First-principles data

*AlH(CH3)Br → *AlHBr + *CH3 on the Al-terminated (110) facet of Al3Ta | RPBE//rev-vdW-DF2 (remark: this method puts whole depositions too far uphill) | ΔE_rxn (species adsorbed separately): 0.58 eV